HSE06 on r2SCAN+rVV10 geometries gives wurtzite ZnO with Ca on 33.3% of the cation sites (stress-free, one quasi-random Zn32Ca16O48 cell, lowest unconstrained path found for polarization reversal in 48 formula units) a calculated Eg (at the transition state) of 3.28 eV.
DFT (PBEsol) gives rutile TiO2 with 1 Al for Ti and 1 Ta for Ti in 8 formula units (lowest arrangement found, (110) film clamped to the lattice of IrO2, space group Cm) (remark: not checked against measurements; for one orientation of the dopants) a calculated Eg of 2.11 eV.
HSE06 on r2SCAN+rVV10 geometries gives La,Gd-codoped polar orthorhombic (Pca2_1) HfO2 with La on 3.12% and Gd on 3.12% of the cation sites and compensating vacancies on 1.56% of the O sites (stress-free, one quasi-random Hf30LaGdO63 cell) (remark: not checked against measurements; 4f levels left out) a calculated Eg (counting any defect levels) of 5.02 eV.
hybrid DFT (HSE06) predicts that Ga/Ta co-doped tetragonal ZrO2 (P42/nmc) with 6.25% Ga and 6.25% Ta on the cation sites (stress-free, one quasi-random Zr28Ga2Ta2O64 cell) (remark: not checked against measurements; the tetragonal cell is distorted, and is tetragonal only on average) has a calculated Eg (counting any defect levels) of 5.53 eV.
DFT-LDA predicts that 12.5 cat.% Al-doped tetragonal (P42/nmc) HfO2 with charge-compensating vacancies on 3.12% of the oxygen sites and the dopants filling consecutive cation planes perpendicular to the c axis of the polar phase (stress-free, Hf28Al4O62 cell) (remark: not checked against measurements; the tetragonal cell is distorted, and is tetragonal only on average) has a calculated Eg (counting any defect levels) of 4.27 eV.
DFT (PBEsol) gives tetragonal (P42/nmc) Hf0.5Zr0.5O2 with La on 6.25% of the cation sites, compensating vacancies on 1.56% of the O sites and uncompensated vacancies on 3.12% of the O sites (stress-free, one quasi-random Hf15Zr15La2O61 cell) (remark: not checked against measurements; the tetragonal cell is distorted, and is tetragonal only on average) a calculated Eg (counting any defect levels) of 1.13 eV.
HSE06 on r2SCAN+rVV10 geometries predicts that antipolar orthorhombic (Pbca) Hf0.5Zr0.5O2 with Al on 6.25% of the cation sites, compensating vacancies on 1.56% of the O sites and uncompensated vacancies on 3.12% of the O sites (stress-free, one quasi-random Hf15Zr15Al2O61 cell) (remark: not checked against measurements) has a calculated Eg (counting any defect levels) of 2.13 eV.
HSE06 on r2SCAN+rVV10 geometries gives P42/nmc tetragonal Hf0.5Zr0.5O2, Co on 3.12% of cation sites, compensating O vacancies on 1.56% of O sites (stress-free, one quasi-random Zr16Hf15CoO63 cell) (remark: not checked against measurements) a calculated Eg (counting any defect levels) of 4.64 eV.
hybrid DFT (HSE06) gives tetragonal (P42/nmc) Hf0.5Zr0.5O2 doped with Ge on 6.25% of the cation sites, plus uncompensated vacancies on 3.12% of the O sites (stress-free, one quasi-random Hf15Zr15Ge2O62 cell) (remark: not checked against measurements; the tetragonal cell is distorted, and is tetragonal only on average) a calculated Eg (counting any defect levels) of 3.98 eV.
HSE06 on r2SCAN+rVV10 geometries predicts that wurtzite-structure AlN containing 16.7 at.% magnesium and 16.7 at.% silicon relative to total cations ((0001) film at -2% biaxial strain, one quasi-random Al32Mg8Si8N48 cell) (remark: this method missed its lab check) has a calculated Eg (counting any defect levels) of 4.42 eV.
HSE06 on r2SCAN+rVV10 geometries predicts that polar orthorhombic (Pca21) ZrO2 with Ti on 6.25% of the cation sites ((111) film at +3% biaxial strain, one quasi-random Zr30Ti2O64 cell, lowest unconstrained path found for polarization reversal in 32 formula units) (remark: the polar phase is strongly distorted) has a calculated Eg (at the transition state) of 4.98 eV.
HSE06 on r2SCAN+rVV10 geometries predicts that a brookite cell of 8 TiO2 units with hafnium on 2 of its titanium sites (one quasi-random cell, stress-free, space group Pc) (remark: not checked against measurements; the brookite cell's phonons weren't tested) has a calculated Eg of 4.21 eV.
DD-PBE0 on r2SCAN+rVV10 geometries predicts that SrZrO3 perovskite ((111) film at -2% biaxial strain, space group P21/c) (remark: not checked against measurements) has a calculated Eg of 5.83 eV.
hybrid DFT (HSE06) gives monoclinic Hf0.5Zr0.5O2, space group P21/c, doped with chromium (18.8% of cation sites) and containing 4.69% compensating oxygen vacancies (stress-free, one quasi-random Hf13Zr13Cr6O61 cell) (remark: not checked against measurements) a calculated Eg (counting any defect levels) of 3.66 eV.
r2SCAN+rVV10 gives the rutile modification of TiO2 ((110) film at +2% biaxial strain, space group Ima2) (remark: not checked against measurements) a calculated Eg of 2.25 eV.
HSE06 on r2SCAN+rVV10 geometries predicts that a 4-layer stack of WSe2 in AbA BcB AbA BcB stacking (sites lettered from the bottom, anions in capitals) (remark: not checked against measurements) has a calculated Eg of 1.69 eV.
HSE06 on r2SCAN+rVV10 geometries gives a (110)-stacked superlattice of perovskite-structured SrTiO3 and SrZrO3 (1 and 1 cation planes in turn, stress-free, space group P21) (remark: not checked against measurements) a calculated Eg of 4.40 eV.
HSE06 on r2SCAN+rVV10 geometries predicts that polar orthorhombic ZrO2 (space group 29) with cation-site Ca at 3.12% and compensating O vacancies on 1.56% of the O sublattice ((111) film at -2% biaxial strain, one quasi-random Zr31CaO63 cell, lowest unconstrained path found for polarization reversal in 32 formula units) has a calculated Eg (at the transition state) of 5.33 eV.
HSE06 on r2SCAN+rVV10 geometries predicts that polar orthorhombic ZrO2 (space group 29) with cation-site Sr at 3.12% and compensating O vacancies on 1.56% of the O sublattice (clamped to the polar phase's (111) plane at -3% biaxial strain, in its own lowest orientation, one quasi-random Zr31SrO63 cell) (remark: not checked against measurements) has a calculated Eg (counting any defect levels) of 5.08 eV.
r2SCAN+rVV10 predicts that Al-substituted rutile TiO2 (8-f.u. supercell, 2 Al_Ti, 1 oxygen vacancy) (lowest arrangement found, (101) film clamped to the lattice of IrO2, space group P1) (remark: not checked against measurements) has a calculated Eg of 2.57 eV.
HSE06 on r2SCAN+rVV10 geometries gives (Na, F) co-substituted perovskite SrTiO3 (1 Na on Sr sites and 1 F on O sites per 4 formula units) (lowest arrangement found, stress-free, space group Cm) (remark: not checked against measurements) a calculated Eg of 3.56 eV.
DFT (PBEsol) predicts that wurtzite ZnO containing 16.7 at.% magnesium relative to total cations ((0001) film at 0% biaxial strain, one quasi-random Zn40Mg8O48 cell) (remark: the same calculation in HSE06 missed its lab check) has a calculated Eg (counting any defect levels) of 1.11 eV.
HSE06 on r2SCAN+rVV10 geometries gives Y-doped layered hexagonal GaN (41.7% of cation sites, layers held flat) (stress-free, one quasi-random Ga28Y20N48 cell) (remark: this method missed its lab check) a calculated Eg (counting any defect levels) of 2.29 eV.
DD-PBE0 on r2SCAN+rVV10 geometries predicts that CaTiO3 perovskite ((001) film at -2% biaxial strain, space group Pm) (remark: not checked against measurements) has a calculated Eg of 4.13 eV.
HSE06 on r2SCAN+rVV10 geometries gives (Nb, N) co-substituted perovskite SrTiO3 (1 Nb on Ti sites and 1 N on O sites per 4 formula units) (lowest arrangement found, stress-free, space group P4) (remark: not checked against measurements) a calculated Eg of 3.11 eV.
HSE06 on r2SCAN+rVV10 geometries predicts that wurtzite-structure ZnO containing 25 at.% lithium and 25 at.% scandium relative to total cations (stress-free, one quasi-random Zn24Li12Sc12O48 cell) (remark: this method missed its lab check) has a calculated Eg (counting any defect levels) of 3.09 eV.
DFT-LDA predicts that O-deficient orthorhombic Pca2_1 Hf0.5Zr0.5O2 with uncompensated vacancies on 4.69% of the O sites (stress-free, one quasi-random Hf16Zr16O61 cell) (remark: not checked against measurements) has a calculated Eg (counting any defect levels) of 1.22 eV.
DFT-LDA gives monoclinic (P21/c) Hf0.5Zr0.5O2 with Gd on 6.25% of the cation sites and compensating vacancies on 1.56% of the O sites (clamped to the polar phase's (001) plane at -1% biaxial strain, in its own lowest orientation, one quasi-random Hf15Zr15Gd2O63 cell) (remark: not checked against measurements; 4f levels left out) a calculated Eg (counting any defect levels) of 3.71 eV.
hybrid DFT (HSE06) predicts that polar orthorhombic (Pca21) Hf0.5Zr0.5O2 with Te on 3.12% of the cation sites (stress-free, one quasi-random Zr16Hf15TeO64 cell) (remark: not checked against measurements) has a calculated Eg (counting any defect levels) of 4.58 eV.
DFT (PBEsol) gives Y/Sb co-substituted anatase TiO2 with 1 Y and 1 Sb on the Ti sublattice per 8 f.u. (lowest arrangement found, stress-free, space group P1) (remark: not checked against measurements) a calculated Eg of 2.22 eV.
HSE06 on r2SCAN+rVV10 geometries gives zinc blende Al0.83Sc0.17N with Ga on 16.7% of the cation sites (stress-free, one quasi-random Al32Sc8Ga8N48 cell) (remark: this method missed its lab check) a calculated Eg (counting any defect levels) of 4.34 eV.
HSE06 on r2SCAN+rVV10 geometries predicts that polar orthorhombic (Pca21) Hf0.5Zr0.5O2 with Ca on 9.38% of the cation sites and compensating vacancies on 4.69% of the O sites (stress-free, one quasi-random Zr15Hf14Ca3O61 cell) (remark: not checked against measurements; a more distorted form of the stress-free polar phase is lower) has a calculated Eg (counting any defect levels) of 5.22 eV.